DFT results

DFT (LDA) gives a bilayer of PtSSe (S-Pt-Se from the bottom) on HfS2 in AbC AbC stacking (sites lettered from the bottom, anions in capitals, strained to a common lattice) (remark: not checked against measurements) an interlayer separation measured between the facing planes of atoms of 2.636 Å, a ΔV (top vacuum − bottom vacuum) of 488.8 mV, an interlayer shear mode (SM) frequency for rigid layers of 22.8 1/cm and a rigid-layer compressional mode frequency of 33.6 1/cm.

optB86b-vdW gives single-layer PtSe2 capped with an oppositely oriented MgCl2 monolayer in the AbC AcB arrangement (stacking written from the bottom layer up, anion sites capitalized, lattice mismatch fully accommodated by strain) (remark: not checked against measurements; sensitive to the choice of valence shells) an interlayer separation measured between the facing planes of atoms of 3.155 Å.

optB86b-vdW gives an antiparallel bilayer of WGe2N4 in AbBcBbA BaAcAaB stacking (sites lettered from the bottom, anions in capitals) (remark: not checked against measurements) an interlayer separation measured between the facing planes of atoms of 2.781 Å, an interlayer shear mode (SM) frequency for rigid layers of 18.9 1/cm and a rigid-layer compressional mode frequency of 26.3 1/cm.

r²SCAN+rVV10 gives double-layer MoSSe with AbA BcB stacking order and Se-terminated outer surfaces (planes Se, Mo, S, S, Mo, Se) (under a normal load of 4 GPa, stacking sequence read from the bottom, uppercase = anion) (remark: not checked against measurements) an interlayer separation measured between the facing planes of atoms of 2.734 Å, a ΔV (top vacuum − bottom vacuum) of -118.6 mV, an interlayer shear mode (SM) frequency for rigid layers of 29.2 1/cm, a rigid-layer compressional mode frequency of 52.3 1/cm, a valence band splitting at the K point (top two bands) of 125 meV and an atom-averaged electrostatic potential of the upper layer minus that of the lower layer of -116.0 mV.

r²SCAN+rVV10 gives a stack of two α-In2Se3-type Al2Se3 quintuple layers in the AcBbA BcCaB configuration with their tetrahedrally coordinated sides toward the van der Waals gap (stacking written from the bottom layer up, anion sites capitalized) (remark: not checked against measurements) an interlayer separation measured between the facing planes of atoms of 3.366 Å, a ΔV (top vacuum − bottom vacuum) of 7.7 mV, an interlayer shear mode (SM) frequency for rigid layers of 12.9 1/cm, a rigid-layer compressional mode frequency of 25.6 1/cm, an atom-averaged electrostatic potential of the upper layer minus that of the lower layer of 5.3 mV and a bottom-to-top interlayer electron transfer Δn of 0.05 ×10¹² cm⁻².

DFT (LDA) gives a bilayer of GaSe-type GaInS2 (S-In-Ga-S from the bottom) on SnS2 in AbC AbbA stacking (sites lettered from the bottom, anions in capitals, strained to a common lattice) (remark: not checked against measurements) an interlayer separation measured between the facing planes of atoms of 2.811 Å, a ΔV (top vacuum − bottom vacuum) of 431.0 mV, an interlayer shear mode (SM) frequency for rigid layers of 19.1 1/cm and a rigid-layer compressional mode frequency of 29.8 1/cm.